First-principles data

Q: What does r²SCAN+rVV10 give for Ge2S4F in P2?
A: The net magnetic moment is 0.00 μB/atom.

Q: What does r²SCAN+D4 give for 1T-TiSe2 in P-3m1?
A: The bulk modulus is 33 GPa.

Q: What does r2SCAN meta-GGA give for intermetallic SrAgAl in Ima2?
A: The volume is 25.3 Å³/atom.

Task: estimate the r2SCAN meta-GGA result for CsMnCdBi2 in P42/mmc.
Answer: volume 35.0 Å³/atom

Q: What does r2SCAN meta-GGA give for LaCuSi (lanthanum copper silicide) in P6̄m2?
A: The net magnetic moment is 0.00 μB/atom.

Task: estimate the r²SCAN+rVV10 result for Y₁₀O₁₀Te₃SCl₂ in R3m.
Answer: volume 18.4 Å³/atom

Q: What does r2SCAN meta-GGA give for CuZnGaS₃ (copper zinc gallium sulfide) in C222₁ (temperature: 300, carriers: electrons, doping: 19)?
A: The mobility of electrons at 300 K by AMSET along the second-best axis is 415 cm²/(V s), the share of polar phonons in the pure crystal's scattering of electrons at 300 K is 94 %, the rate at which polar phonons scatter electrons in the pure crystal at 300 K is 20.1 per ps, the mobility with 10¹⁹ electrons per cm³ at 300 K by AMSET is 256 cm²/(V s), the conductivity with 10¹⁹ electrons per cm³ at 300 K by AMSET is 409 S/cm and the peak power factor with electrons at 300 K by AMSET along the best axis is 6.2 μW/(cm K²).

Task: estimate the r2SCAN meta-GGA result for HfNbMn3Ga in P63mc.
Answer: bulk modulus 97 GPa

Q: What does r²SCAN+rVV10 give for YBiIrO₅ (yttrium bismuth iridium oxide) in Pnma?
A: The calculated band gap is 0.00 eV.

Task: estimate the r2SCAN meta-GGA result for the (011̄2) surface plane of CaPtW₃O₁₂ (calcium platinum tungsten oxide) in R3̄.
Answer: surface energy 0.53 J/m2

Q: What does HSE06 hybrid DFT give for MgAl(PO₄)F₂ in Pna2₁?
A: The calculated band gap is 8.09 eV.

Task: estimate the r²SCAN+rVV10 result for Mn5CP2 in Pbam (no spin).
Answer: volume 9.9 Å³/atom

Q: What does r²SCAN+U give for Ba3LaMo3O12 in P-1?
A: The gain of a spin spiral over the lowest collinear order is 1.1 meV per magnetic atom, the period of the spin spiral is 22 Å, the angle from collinear of the spiral's nearest spins that turn is 89 ° and the twist of the spin spiral is 166 ° per nm.

Task: estimate the r²SCAN+U result for TiRuO₄ (titanium ruthenium oxide) in P4̄2₁m.
Answer: largest atomic moment 0.98 μB, magnetisation 0.00 T and lead of parallel spins over the best other order -156 meV per magnetic atom

Q: What does r²SCAN+U give for CsFeO₂ (cesium iron oxide) in Pbcm?
A: The calculated band gap is 3.72 eV.

Task: estimate the r2SCAN meta-GGA result for intermetallic Y₂Fe₅Co₁₂ in R3̄m.
Answer: calculated band gap 0.00 eV